First-principles data

With HSE06 with spin–orbit coupling, we obtain for the In0.625Ga0.375As0.9375Sb0.0625/In0.375Al0.5Ga0.125As heterojunction, (110) orientation, at the in-plane lattice constant of InP a CBO (In0.375Al0.5Ga0.125As relative to In0.625Ga0.375As0.9375Sb0.0625) of 0.498 eV, a VBO (In0.625Ga0.375As0.9375Sb0.0625 relative to In0.375Al0.5Ga0.125As) of 0.369 eV, a theoretical Eg(In0.625Ga0.375As0.9375Sb0.0625) of 0.463 eV and a theoretical Eg(In0.375Al0.5Ga0.125As) of 1.33 eV.
With r²SCAN+rVV10, we obtain for the orthorhombic perovskite-structured LaInO3(001)/Ir(111) interface (remark: this method failed a lab check: a work of adhesion's change between two substrates) an interface separation energy of 1.99 J/m^2, a work of adhesion Wad (at most 2γ_metal) of 1.99 J/m^2 and an equilibrium contact angle of 108 deg.
Calculations on cubic CoSi2(110) on top of tetragonal AgAlSe2(101) with r²SCAN+rVV10 (remark: this method failed a lab check: work of separation) yield a work of separation per unit area of 1.25 J/m^2.
Calculations on the Al0.8125Ga0.1875As0.8125P0.1875/Al0.5Ga0.5As0.9375P0.0625 heterojunction, (001) orientation, at the in-plane lattice constant of GaAs with HSE06 with spin–orbit coupling yield a CBO (Al0.5Ga0.5As0.9375P0.0625 relative to Al0.8125Ga0.1875As0.8125P0.1875) of 0.225 eV, a VBO (Al0.8125Ga0.1875As0.8125P0.1875 relative to Al0.5Ga0.5As0.9375P0.0625) of -0.220 eV, a theoretical Eg(Al0.8125Ga0.1875As0.8125P0.1875) of 1.95 eV and a theoretical Eg(Al0.5Ga0.5As0.9375P0.0625) of 1.95 eV.
Calculations on TiN/ZnTe(001) with r2SCAN yield an interface energy of 1.50 J/m^2.
Calculations on cubic ScPt(110) on top of C49 HfGe2(021) with r²SCAN+rVV10 yield a work of separation per unit area of 2.25 J/m^2, a shortest nearest-neighbour distance across the interface of 2.47 Å and a ΔΦ (ScPt relative to HfGe2) of -0.989 eV.
Calculations on α-CaF2(110) on top of orthorhombic perovskite NaMgF3(010), lattice match 2 with r²SCAN+rVV10 yield a work of separation per unit area of 0.880 J/m^2, a shortest nearest-neighbour distance across the interface of 1.99 Å and an interfacial dipole of -1.11 eV.
Calculations on a CrVO4-type InVO4(010)/cubic Si(111) heterostructure with r²SCAN+rVV10 with HSE06 band edges yield a VBO (InVO4 relative to Si) of -2.50 eV and a CBO (InVO4 relative to Si) of 1.03 eV.
Calculations on rhombohedral Ca2Pb3O8 in R-3m, no. 166 with G₀W₀@r²SCAN, before the exciton yield a theoretical QP gap Eg (G₀W₀, no e–h interaction) of 2.52 eV.
Calculations on a cubic NiAl(110)/rhombohedral Al2O3(01-12) stack, lattice match 2 with r²SCAN+rVV10 with HSE06 band edges (remark: this method failed a lab check: a barrier's change between two metals on one substrate) yield a Schottky barrier height for electrons of 3.71 eV and a Schottky barrier height for holes of 4.48 eV.
With r²SCAN+rVV10, we obtain for Cmcm CrB(010) on Pmn21 Te2SO7(010), fit 2 a shortest nearest-neighbour distance across the interface of 1.93 Å and an interfacial dipole of -4.10 eV.
Calculations on Im-3m Fe(100) on Pm-3m FeRh(100), fit 4 with r²SCAN+rVV10 yield a work of separation per unit area of 5.79 J/m^2, a shortest nearest-neighbour distance across the interface of 2.51 Å and a ΔΦ (Fe relative to FeRh) of 0.155 eV.
Calculations on a film of a-Y0.6Al0.4O1.5 on GaN with r2SCAN (remark: a learned potential made the glass) yield an insulator density of 4.29 g/cm³ and an ε_inf (insulator) of 3.35.
Calculations on the rutile-structured SnO2(110)/Rh(111) interface with r²SCAN+rVV10 yield an interface distance d_int of 1.68 Å.
With r²SCAN+rVV10, we obtain for two-layer TiNbS4 (remark: this method failed a lab check: work of separation) a separation energy per unit area of 0.347 J/m^2.
With r²SCAN+rVV10, we obtain for tetragonal MoO2(101) on top of trirutile-type Bi2MgO6(101) a shortest nearest-neighbour distance across the interface of 1.69 Å and an interfacial dipole of -2.25 eV.
Calculations on I4/mmm ZrAl3(101) on P63/m AcBr3(10-11) with r²SCAN+rVV10 yield a shortest nearest-neighbour distance across the interface of 2.55 Å and an interfacial dipole of 0.173 eV.
Calculations on ZrN/CdTe(110) with r²SCAN with HSE06 band edges (remark: this method failed a lab check: a barrier's change between two contacts on one III–V crystal; this method failed a lab check: a barrier's change between two nitrides or other such compounds on Si or Ge) yield a Schottky barrier height for electrons of 0.107 eV and a Schottky barrier height for holes of 1.14 eV.
Calculations on a (10-1) slab of monoclinic Y5ZrN6 in C2/m, no. 12 with r2SCAN yield a surface energy σ of 1.21 J/m^2.
Calculations on TiSi2(111) (Fddd) on top of tetragonal TiGa3(001), lattice match 4 with r²SCAN+rVV10 yield a work of separation per unit area of 2.53 J/m^2, a shortest nearest-neighbour distance across the interface of 2.37 Å and a ΔΦ (TiSi2 relative to TiGa3) of 0.232 eV.
Calculations on a tetragonal SnO(001)/rhombohedral Bi2GeTe4(0001) heterostructure with r²SCAN+rVV10 with HSE06 band edges yield a VBO (SnO relative to Bi2GeTe4) of 0.516 eV and a CBO (SnO relative to Bi2GeTe4) of 0.415 eV.
With r²SCAN+rVV10, we obtain for tetragonal Sn(110) on top of B32 LiGa(110) a work of separation per unit area of 1.39 J/m^2, a shortest nearest-neighbour distance across the interface of 2.72 Å and a ΔΦ (Sn relative to LiGa) of 0.499 eV.
Calculations on cubic Ir(111) on top of tetragonal ZnF2(101) with r²SCAN+rVV10 (remark: this method failed a lab check: work of separation) yield a work of separation per unit area of 1.08 J/m^2.
Calculations on Fm-3m NdN(100) on Ia-3 Sc2O3(100) with r²SCAN+rVV10 with HSE06 band edges (remark: 4f levels left out) yield a VBO (NdN relative to Sc2O3) of 3.55 eV and a CBO (NdN relative to Sc2O3) of -1.64 eV.